Calculated properties

Rh2GeAs [Pmn21] / r²SCAN / energy of formation -0.6 eV per atom
Hg2(OH)F3·H2O [Pm] / r2SCAN+D4 / energy of formation -1.2 eV per atom
Na3LuTiO5 [P1] / HSE06, of the electrons alone, at long wavelengths / birefringence 0.212 / refractive index 1.851
KBiF4 [P2_1/m] / r²SCAN / volume 15 Å³ per atom
ScSiO2(PO4) [P1] / PBE0 / net moment 0.0 μB per atom
MgNiSn [F-43m] / r²SCAN / energy of formation -0.2 eV per atom
ZnIn2Se2S2 [C2] / HSE / calculated band gap 2.0 eV
NaCa3SbO6 [C2] / r²SCAN / volume 14 Å³ per atom
CsI3 [Pnma] / r2SCAN+rVV10 / net moment 0.0 μB per atom
NaSr2MnH6 [Fm-3m] / the Bethe-Salpeter equation (on r2SCAN's bands) / binding energy of the lowest singlet exciton by the Bethe-Salpeter equation 0.965 eV / height of the lowest singlet exciton above the lowest triplet 380.1 meV
Li3NbO4 [Cmcm] / r2SCAN+rVV10 (remark: with a line 81% as strong at 275 cm⁻¹) / strongest Raman line between 120 and 400 cm⁻¹ 357 cm⁻¹
CsICl2 [R-3m] / rev-vdW-DF2 / net moment 0.0 μB per atom
HfSeS2 [Pm] / HSE06 with spin-orbit coupling / excess of the least direct gap over the band gap by HSE06 with spin-orbit coupling 0.08 eV / narrowing of HSE06's band gap by spin-orbit coupling 0.03 eV
post-perovskite CaTiO3 [Cmcm] / HSE06, of the electrons alone, at long wavelengths / birefringence 0.268 / refractive index 2.180 [expt.: CaTiO3 (perovskite, Pnma): size of the birefringence = 0.017 (at 589 nm), refractive index = 2.34 (mean index)]
SrMg4Sb2Te2 [R-3m] / r2SCAN+rVV10 / hole mass in the heaviest direction 2.14 mₑ / density-of-states mass of the holes 2.25 mₑ / holes' distance to the next band at their edge 0.00 eV / holes' least distance to the next band, among the states near their edge 0.00 eV
MgPt3O6 [Cmmm] / HSE / net moment 0.0 μB per atom
KFePdO4 [P2/m] / r²SCAN / net moment 0.7 μB per atom
Ba2TaO3N [Immm] / HSE / energy of formation -2.5 eV per atom
ThSbN [P4/nmm] / PBEsol, harmonic / lowest optical phonon at Γ (negative if imaginary) by PBEsol 50 cm⁻¹ / highest phonon at Γ without the LO shift by PBEsol 476 cm⁻¹ / lowest phonon among the waves that double the cell (negative if imaginary) by PBEsol 28 cm⁻¹ / most imaginary phonon (negative, or 0 if there is none) by PBEsol 0 cm⁻¹ / top of the phonon spectrum by PBEsol 600 cm⁻¹ / mean phonon frequency by PBEsol 216 cm⁻¹
Lu2O2ICl [P4mm] / rev-vdW-DF2 / net moment 0.0 μB per atom
half-Heusler HfPtGe [F-43m] / HSE / calculated band gap 1.5 eV
RbScSe4 [P4/nbm] / an independent-particle absorption spectrum (r2SCAN+rVV10, shifted to HSE06's gap) / electronic permittivity by independent particles 7.64 / long-wave birefringence by independent particles 0.684 / long-wave refractive index by independent particles 2.76 / spread of the onset of absorption between polarisations 0.15 eV / calculated height of the onset of absorption above the band gap 1.38 eV
Ba3Au [R-3m] / GGA-PBE / volume 54 Å³ per atom
TiNb2 [P-3m1], without spin polarization / r²SCAN / density 7.32 g/cm³ / cohesive energy 5.81 eV/atom / states at Fermi level 1.506 per eV per atom